Simulation summary

Calculations on Sc<sub>4</sub>Zr<sub>2</sub>Co<sub>2</sub>N (C2/m, No. 12) with r2SCAN meta-GGA yield an E<sub>f</sub> of -0.57 eV atom⁻¹.